Computed values

The reaction Mo(cht)(CO)3 → C10H7MoO3* + H* (by C-H scission, on the surface's metal atoms; Mo(cht)(CO)3 = tricarbonyl(cycloheptatriene)molybdenum) at a full inhibitor layer of trimethoxy(propyl)silane (bound by Si(nPr)(OMe)3 → SiC5H13O2* + CH3O*; 1.7 per nm²) on bare TiN(100) surface (10 Pa gas pressure, 1.78 nm² cell) was studied in transition-state theory on rev-vdW-DF2//r2SCAN+rVV10 (remark: not checked against measurements; an unconfirmed saddle; assumes that the H is carried off; with estimated vibrations), where its common logarithm of the net per-site reaction rate in s⁻¹ at 150 °C, competition from other reactions ignored equals -18.1, its common logarithm of the net per-site reaction rate in s⁻¹ at 250 °C, competition from other reactions ignored equals -15.3 and its common logarithm of the net per-site reaction rate in s⁻¹ at 350 °C, competition from other reactions ignored equals -13.3.
The reaction [C4H9S]* + MoCl5 → Cl* + [C4H9S]MoCl4 at a full inhibitor layer of butanethiol (bound by BuSH → C4H9S* + ½ H2; 5.9 per nm²), less one molecule per cell, on clean Cu(100) (10 Pa gas pressure, 1.01 nm² cell) was studied in transition-state theory on rev-vdW-DF2//r2SCAN+rVV10 (remark: not checked against measurements; from a constrained structure, not a true saddle; the adsorbed precursor is ionized, so this holds only at about one per cell; the reference layer relaxed to a lower form; the top may be a constrained point on the way into the layer; with estimated vibrations), where its common logarithm of the net per-site reaction rate in s⁻¹ at 250 °C, competition from other reactions ignored equals 4.1, its common logarithm of the net per-site reaction rate in s⁻¹ at 400 °C, competition from other reactions ignored equals 4.1 and its common logarithm of the net per-site reaction rate in s⁻¹ at 550 °C, competition from other reactions ignored equals 3.8.
The reaction [C4H9S]* + Si2Cl6 → Cl* + [C4H9S]Si(SiCl3)Cl2 at a full inhibitor layer of butanethiol (bound by BuSH → C4H9S* + ½ H2; 6.1 per nm²), less one molecule per cell, on clean W(110) (10 Pa gas pressure, 1.48 nm² cell) was studied in transition-state theory on r2SCAN+rVV10 (remark: not checked against measurements; from a constrained structure, not a true saddle; the reference layer relaxed to a lower form; the top may be a constrained point on the way into the layer; with estimated vibrations), where its common logarithm of the net per-site reaction rate in s⁻¹ at 250 °C, competition from other reactions ignored equals -14.0, its common logarithm of the net per-site reaction rate in s⁻¹ at 400 °C, competition from other reactions ignored equals -11.1 and its common logarithm of the net per-site reaction rate in s⁻¹ at 550 °C, competition from other reactions ignored equals -9.2.
The reaction O-[C5H13O2Si]* + MoO2Cl2 → O-MoOCl2(O[C5H13O2Si])* at a full inhibitor layer of trimethoxy(propyl)silane (bound by Si(nPr)(OMe)3 + H* → SiC5H13O2* + CH4O; 2.0 per nm²), less one molecule per cell, on native oxide of tungsten, modeled as amorphous WO3 with 4.1 OH per nm² (10 Pa gas pressure, 1.46 nm² cell) was studied in transition-state theory on HSE06-D3(BJ)//r2SCAN+rVV10 (remark: not checked against measurements; from a constrained structure, not a true saddle; one patch of a glass that a learned potential made; the product can fall back, so it assumes a further step that takes 1 s; with estimated vibrations), where its common logarithm of the net per-site reaction rate in s⁻¹ at 250 °C, competition from other reactions ignored equals -12.9, its common logarithm of the net per-site reaction rate in s⁻¹ at 400 °C, competition from other reactions ignored equals -13.2 and its common logarithm of the net per-site reaction rate in s⁻¹ at 550 °C, competition from other reactions ignored equals -13.3.
Within transition-state theory on ωB97M-V//r2SCAN+rVV10, the reaction C8H17S* + H2O → OctSH + OH* at a full inhibitor layer of 1-octanethiol (bound by OctSH + OH* → C8H17S* + H2O; 4.2 per nm²) on amorphous HfO2 with 6.7 OH per nm² (1.19 nm² cell, gas at 10 Pa) (remark: r2SCAN+rVV10 missed its lab check on layers' densities and losses; one patch of a glass that a learned potential made; the loss may only thin the layer) is found to have a common logarithm of the net per-site reaction rate in s⁻¹ at 150 °C, competition from other reactions ignored of -1.8, a common logarithm of the net per-site reaction rate in s⁻¹ at 250 °C, competition from other reactions ignored of 2.2, a common logarithm of the net per-site reaction rate in s⁻¹ at 350 °C, competition from other reactions ignored of 2.2 and a common logarithm of the net per-site reaction rate in s⁻¹ at 450 °C, competition from other reactions ignored of 2.0.
Within transition-state theory on ωB97M-V//r2SCAN+rVV10, the reaction Ru(cymene)(chd·H)* + H2 → Ru(chd·H)(H2)* + cymene (with the co-reactant's H-H bond parted) on hydroxylated monoclinic ZrO2(-111), with 4.5 bridging OH per nm², carrying the product of O-H* + Ru(cymene)(chd) → O-Ru(cymene)(chd·H)* (10 Pa gas pressure, 1.33 nm² cell) (remark: not checked against measurements; a higher saddle may lie on the way; a lower path may exist; the adsorbed product is no minimum; the saddle covers only part of the step) is found to have a common logarithm of the net per-site reaction rate in s⁻¹ at 150 °C, competition from other reactions ignored of -14.7, a common logarithm of the net per-site reaction rate in s⁻¹ at 250 °C, competition from other reactions ignored of -10.2, a common logarithm of the net per-site reaction rate in s⁻¹ at 350 °C, competition from other reactions ignored of -7.2 and a common logarithm of the net per-site reaction rate in s⁻¹ at 450 °C, competition from other reactions ignored of -5.0.
The reaction [C8H18O3P]* + Mo(CO)6 → [C8H18O3P]Mo(CO)5* + CO at a full inhibitor layer of octylphosphonic acid (bound by OctPO3H2 + OH* → PC8H18O3* + H2O; 4.1 per nm²) on a-SiO2 with a surface OH coverage of 4.1 per nm² (10 Pa gas pressure, 1.45 nm² cell) was studied in transition-state theory on ωB97M-V//r2SCAN+rVV10 (remark: not checked against measurements; a higher saddle may lie on the way; one patch of a glass that a learned potential made; the slab has a lower form; with estimated vibrations), where its common logarithm of the net per-site reaction rate in s⁻¹ at 150 °C, competition from other reactions ignored equals -30.9, its common logarithm of the net per-site reaction rate in s⁻¹ at 250 °C, competition from other reactions ignored equals -25.1 and its common logarithm of the net per-site reaction rate in s⁻¹ at 350 °C, competition from other reactions ignored equals -21.1.
The reaction MoO2Cl2 → MoO2Cl* + Cl* at a full inhibitor layer of (dimethylamino)trimethylsilane (bound by SiMe3(NMe2) → SiC4H12N* + CH3*; 1.1 per nm²) on bare WC(0001) with an outermost W layer (10 Pa gas pressure, 0.88 nm² cell) was studied in transition-state theory on r2SCAN+rVV10 (remark: not checked against measurements; an upper limit; with estimated vibrations), where its common logarithm of the net per-site reaction rate in s⁻¹ at 250 °C, competition from other reactions ignored equals 4.2, its common logarithm of the net per-site reaction rate in s⁻¹ at 400 °C, competition from other reactions ignored equals 4.2 and its common logarithm of the net per-site reaction rate in s⁻¹ at 550 °C, competition from other reactions ignored equals 4.1.
Within transition-state theory on rev-vdW-DF2//r2SCAN+rVV10, the reaction N-H* + Cu(hfac)2 → N-Cu(hfac)* + Hhfac (Cu(hfac)2 = bis(hexafluoroacetylacetonato)copper) on amorphous Si3N4 with 4.3 NH2 and 4.3 NH per nm² (2.33 nm² cell, gas at 10 Pa) (remark: this method missed its lab check on sticking probabilities; a lower, reacted state exists; an unconfirmed saddle; its edge-sharing tetrahedra may be unusually reactive; one patch of a glass that a learned potential made; the saddle may be that of another motion; the slab has a lower form; with estimated vibrations) is found to have a common logarithm of the net per-site reaction rate in s⁻¹ at 150 °C, competition from other reactions ignored of -0.6, a common logarithm of the net per-site reaction rate in s⁻¹ at 250 °C, competition from other reactions ignored of -0.7, a common logarithm of the net per-site reaction rate in s⁻¹ at 350 °C, competition from other reactions ignored of -1.0 and a common logarithm of the net per-site reaction rate in s⁻¹ at 450 °C, competition from other reactions ignored of -1.1.
The reaction O-H* + SiPh(OMe)3 → O-SiPh(OMe)2* + MeOH (SiPh(OMe)3 = trimethoxy(phenyl)silane) on amorphous Al2O3 with 7.2 OH per nm² (2.22 nm² cell, gas at 10 Pa) was studied in transition-state theory on optB88-vdW//r2SCAN+rVV10 (remark: r2SCAN+rVV10 missed its lab check on sticking probabilities; a higher saddle may lie on the way; an unconfirmed saddle; from a constrained structure, not a true saddle; one patch of a glass that a learned potential made; the saddle may be that of another motion; the slab has a lower form), where its common logarithm of the net per-site reaction rate in s⁻¹ at 150 °C, competition from other reactions ignored equals -2.3, its common logarithm of the net per-site reaction rate in s⁻¹ at 250 °C, competition from other reactions ignored equals -0.1, its common logarithm of the net per-site reaction rate in s⁻¹ at 350 °C, competition from other reactions ignored equals -0.7 and its common logarithm of the net per-site reaction rate in s⁻¹ at 450 °C, competition from other reactions ignored equals -1.3.
Within transition-state theory on r2SCAN+rVV10, the reaction [C6H6N]* + CCTBA → [C6H6N]Co2(CO)5(C6H10)* + CO (CCTBA = dicobalt hexacarbonyl tert-butylacetylene) at a full inhibitor layer of aniline (bound by aniline → C6H6N* + ½ H2; 1.9 per nm²) on clean Ru(0001) (10 Pa gas pressure, 1.57 nm² cell) (remark: not checked against measurements; a spectator ligand has slipped on or left its metal; the product can fall back, so it assumes a further step that takes 1 s; with estimated vibrations) is found to have a common logarithm of the net per-site reaction rate in s⁻¹ at 150 °C, competition from other reactions ignored of 1.9, a common logarithm of the net per-site reaction rate in s⁻¹ at 250 °C, competition from other reactions ignored of -2.0 and a common logarithm of the net per-site reaction rate in s⁻¹ at 350 °C, competition from other reactions ignored of -4.7.
The reaction MoO2Cl2 → MoO2Cl* + Cl* at a full inhibitor layer of hexanethiol (bound by HexSH → C6H13S* + ½ H2; 5.9 per nm²), less one molecule per cell, on clean Mo(110) (10 Pa gas pressure, 1.54 nm² cell) was studied in transition-state theory on rev-vdW-DF2//r2SCAN+rVV10 (remark: not checked against measurements; from a constrained structure, not a true saddle; the adsorbed precursor is ionized, so this holds only at about one per cell; the inhibitors move aside, over an unknown barrier; the rate leaves out the wait in a deeper state, so may be far too fast; the reference layer relaxed to a lower form; the top may be a constrained point on the way into the layer; with estimated vibrations), where its common logarithm of the net per-site reaction rate in s⁻¹ at 250 °C, competition from other reactions ignored equals -1.9, its common logarithm of the net per-site reaction rate in s⁻¹ at 400 °C, competition from other reactions ignored equals -1.6 and its common logarithm of the net per-site reaction rate in s⁻¹ at 550 °C, competition from other reactions ignored equals -1.4.
The reaction C6H6N* + H* → aniline at a full inhibitor layer of aniline (bound by aniline + OH* → C6H6N* + H2O; 4.9 per nm²) on hydroxylated wz-ZnO(0001) slab with a bridging OH surface density of 5.6 nm⁻² (1.44 nm² of surface per supercell) was studied in transition-state theory on r2SCAN+rVV10 (remark: this method missed its lab check on layers' densities and losses; the initial surface has a lower form; the loss may only thin the layer; the polar slab has an unscreened field), where its common logarithm of the net per-site reaction rate in s⁻¹ at 150 °C, competition from other reactions ignored equals -7.7, its common logarithm of the net per-site reaction rate in s⁻¹ at 250 °C, competition from other reactions ignored equals -3.7, its common logarithm of the net per-site reaction rate in s⁻¹ at 350 °C, competition from other reactions ignored equals -1.0 and its common logarithm of the net per-site reaction rate in s⁻¹ at 450 °C, competition from other reactions ignored equals 0.9.
The reaction Mo(cht)(CO)2* + H2 → Mo(cht)(CO)(H2)* + CO on AlN(0001), with NH2 on three in four of the top Al atoms and NH3 on the rest, carrying the product of Mo(cht)(CO)3 → Mo(cht)(CO)2* + CO (10 Pa gas pressure, 1.00 nm² cell) was studied in transition-state theory on rev-vdW-DF2//r2SCAN+rVV10 (remark: not checked against measurements; the ligand could probably leave far faster unaided; the polar slab has an unscreened field; with estimated vibrations), where its common logarithm of the net per-site reaction rate in s⁻¹ at 150 °C, competition from other reactions ignored equals -20.2, its common logarithm of the net per-site reaction rate in s⁻¹ at 250 °C, competition from other reactions ignored equals -15.7, its common logarithm of the net per-site reaction rate in s⁻¹ at 350 °C, competition from other reactions ignored equals -12.6 and its common logarithm of the net per-site reaction rate in s⁻¹ at 450 °C, competition from other reactions ignored equals -10.3.
Within transition-state theory on HSE06-D3(BJ)//r2SCAN+rVV10, the reaction O-H* + Ru(EtCp)2 → O-Ru(EtCp)* + EtCpH (Ru(EtCp)2 = bis(ethylcyclopentadienyl)ruthenium) at a full inhibitor layer of (dimethylamino)trimethylsilane (bound by SiMe3(NMe2) + H* → SiC3H9* + C2H7N; 2.3 per nm²), less one molecule per cell, on hydroxylated rutile SnO2(110), with 4.7 terminal OH and 4.7 bridging OH per nm² (1.29 nm² cell, gas at 10 Pa) (remark: not checked against measurements; from a constrained structure, not a true saddle; sensitive to the slab's thickness; the product can fall back, so it assumes a further step that takes 1 s; with estimated vibrations) is found to have a common logarithm of the net per-site reaction rate in s⁻¹ at 150 °C, competition from other reactions ignored of -21.4, a common logarithm of the net per-site reaction rate in s⁻¹ at 250 °C, competition from other reactions ignored of -16.8 and a common logarithm of the net per-site reaction rate in s⁻¹ at 350 °C, competition from other reactions ignored of -13.6.
The reaction [C4H9S]* + HfCl4 → Cl* + [C4H9S]HfCl3 at a full inhibitor layer of butanethiol (bound by BuSH → C4H9S* + ½ H2; 6.5 per nm²) on bare NiAl(110) surface (10 Pa gas pressure, 0.92 nm² cell) was studied in transition-state theory on r2SCAN+rVV10 (remark: not checked against measurements; a higher saddle may lie on the way; an inhibitor lifts off the surface, over an unknown barrier; an unconfirmed saddle; the separated products may be too high; with estimated vibrations), where its common logarithm of the net per-site reaction rate in s⁻¹ at 150 °C, competition from other reactions ignored equals -15.2, its common logarithm of the net per-site reaction rate in s⁻¹ at 250 °C, competition from other reactions ignored equals -12.4 and its common logarithm of the net per-site reaction rate in s⁻¹ at 350 °C, competition from other reactions ignored equals -10.4.
Within transition-state theory on r2SCAN+rVV10, the reaction O-H* + HfCl4 → O-HfCl3* + HCl at a full inhibitor layer of bis(dimethylamino)dimethylsilane (bound by SiMe2(NMe2)2 + H* → SiC4H12N* + C2H7N; 1.4 per nm²), less one molecule per cell, on Cu2O(100) with 5.6 bridging OH per nm² (a model of copper's native oxide) (1.43 nm² cell, gas at 10 Pa) (remark: not checked against measurements; from a constrained structure, not a true saddle; the true top may be higher; with estimated vibrations) is found to have a common logarithm of the net per-site reaction rate in s⁻¹ at 150 °C, competition from other reactions ignored of 4.1, a common logarithm of the net per-site reaction rate in s⁻¹ at 250 °C, competition from other reactions ignored of 4.1 and a common logarithm of the net per-site reaction rate in s⁻¹ at 350 °C, competition from other reactions ignored of 4.1.
Within transition-state theory on rev-vdW-DF2//r2SCAN+rVV10, the reaction C4H9S* → C4H8 + SH* at a full inhibitor layer of butanethiol (bound by BuSH → C4H9S* + H*; 4.4 per nm²) on NiSi(010) (bare, space group Pnma, shortest axis b) (1.13 nm² of surface per supercell) (remark: r2SCAN+rVV10 missed its lab check on layers' densities and losses; the loss may only thin the layer; the slab has a lower form; with estimated vibrations) is found to have a common logarithm of the net per-site reaction rate in s⁻¹ at 150 °C, competition from other reactions ignored of -2.2, a common logarithm of the net per-site reaction rate in s⁻¹ at 250 °C, competition from other reactions ignored of 0.8, a common logarithm of the net per-site reaction rate in s⁻¹ at 350 °C, competition from other reactions ignored of 2.8 and a common logarithm of the net per-site reaction rate in s⁻¹ at 450 °C, competition from other reactions ignored of 4.3.
The reaction HfCl4 → HfCl3* + Cl* at a full inhibitor layer of aniline (bound by aniline → C6H6N* + H*; 3.6 per nm²) on bare CoSi2(111), ending in a Si-Co-Si trilayer (1.10 nm² cell, gas at 10 Pa) was studied in transition-state theory on r2SCAN+rVV10 (remark: not checked against measurements; from a constrained structure, not a true saddle; the product can fall back, so it assumes a further step that takes 1 s; the top may be a constrained point on the way into the layer; with estimated vibrations), where its common logarithm of the net per-site reaction rate in s⁻¹ at 150 °C, competition from other reactions ignored equals -11.8, its common logarithm of the net per-site reaction rate in s⁻¹ at 250 °C, competition from other reactions ignored equals -12.1 and its common logarithm of the net per-site reaction rate in s⁻¹ at 350 °C, competition from other reactions ignored equals -12.2.
The reaction Si-H* + HfCp(NMe2)3 → Si-Hf(C5H5)(NMe2)2* + HNMe2 (HfCp(NMe2)3 = (cyclopentadienyl)tris(dimethylamido)hafnium) on Si(110), with one H on each top Si atom (1.25 nm² cell, gas at 10 Pa) was studied in transition-state theory on ωB97M-V//r2SCAN+rVV10 (remark: r2SCAN+rVV10 missed its lab check on sticking probabilities; a higher saddle may lie on the way), where its common logarithm of the net per-site reaction rate in s⁻¹ at 150 °C, competition from other reactions ignored equals -5.3, its common logarithm of the net per-site reaction rate in s⁻¹ at 250 °C, competition from other reactions ignored equals -4.8, its common logarithm of the net per-site reaction rate in s⁻¹ at 350 °C, competition from other reactions ignored equals -4.5 and its common logarithm of the net per-site reaction rate in s⁻¹ at 450 °C, competition from other reactions ignored equals -4.2.
The reaction HfCp(OMe)3 → C8H13HfO3* + H* (by C-H scission, with the H going to the surface's N; HfCp(OMe)3 = (cyclopentadienyl)trimethoxohafnium) on bare c-TaN(100) (distorted) (10 Pa gas pressure, 1.54 nm² cell) was studied in transition-state theory on optB88-vdW//r2SCAN+rVV10 (remark: r2SCAN+rVV10 missed its lab check on sticking probabilities; a structure isn't fully relaxed; its electronic state is in doubt; the ideal slab's distortion is peculiar to this cell; the product can fall back, so it assumes a further step that takes 1 s), where its common logarithm of the net per-site reaction rate in s⁻¹ at 150 °C, competition from other reactions ignored equals -9.3, its common logarithm of the net per-site reaction rate in s⁻¹ at 250 °C, competition from other reactions ignored equals -7.7, its common logarithm of the net per-site reaction rate in s⁻¹ at 350 °C, competition from other reactions ignored equals -6.6 and its common logarithm of the net per-site reaction rate in s⁻¹ at 450 °C, competition from other reactions ignored equals -5.7.
Within transition-state theory on optB88-vdW//r2SCAN+rVV10, the reaction Ge-H* + MoF6 → Ge-F* + MoHF5 on H-terminated Si0.5Ge0.5(100)-(2×1) (one H per dimer atom) (10 Pa gas pressure, 1.22 nm² cell) (remark: r2SCAN+rVV10 missed its lab check on sticking probabilities; a higher saddle may lie on the way; an electron probably moves on adsorption; one random arrangement of the alloy; the path was followed in a higher electronic state; with estimated vibrations) is found to have a common logarithm of the net per-site reaction rate in s⁻¹ at 150 °C, competition from other reactions ignored of -5.7, a common logarithm of the net per-site reaction rate in s⁻¹ at 250 °C, competition from other reactions ignored of -3.7, a common logarithm of the net per-site reaction rate in s⁻¹ at 350 °C, competition from other reactions ignored of -2.6 and a common logarithm of the net per-site reaction rate in s⁻¹ at 450 °C, competition from other reactions ignored of -2.1.
The reaction Hf(NMe2)4 → C8H23HfN4* + H* (by C-H scission; Hf(NMe2)4 = tetrakis(dimethylamido)hafnium) at a full inhibitor layer of butanethiol (bound by BuSH → C4H9S* + H*; 5.1 per nm²), less one molecule per cell, on pristine C54-TiSi2(001) (10 Pa gas pressure, 1.57 nm² cell) was studied in transition-state theory on optB88-vdW//r2SCAN+rVV10 (remark: not checked against measurements; a product has no bond to the surface, and might desorb; an unconfirmed saddle; assumes that the H is carried off; the slab has a lower form; with estimated vibrations), where its common logarithm of the net per-site reaction rate in s⁻¹ at 150 °C, competition from other reactions ignored equals -20.5, its common logarithm of the net per-site reaction rate in s⁻¹ at 250 °C, competition from other reactions ignored equals -18.0 and its common logarithm of the net per-site reaction rate in s⁻¹ at 350 °C, competition from other reactions ignored equals -16.2.
Within transition-state theory on rev-vdW-DF2//r2SCAN+rVV10, the reaction HfCp(NMe2)3 → C11H22HfN3* + H* (by C-H scission; HfCp(NMe2)3 = (cyclopentadienyl)tris(dimethylamido)hafnium) on bare TiC(100) surface (10 Pa gas pressure, 1.21 nm² cell) (remark: this method missed its lab check on sticking probabilities; the product can fall back, so it assumes a further step that takes 1 s; with estimated vibrations) is found to have a common logarithm of the net per-site reaction rate in s⁻¹ at 150 °C, competition from other reactions ignored of -10.1, a common logarithm of the net per-site reaction rate in s⁻¹ at 250 °C, competition from other reactions ignored of -12.0, a common logarithm of the net per-site reaction rate in s⁻¹ at 350 °C, competition from other reactions ignored of -13.2 and a common logarithm of the net per-site reaction rate in s⁻¹ at 450 °C, competition from other reactions ignored of -14.1.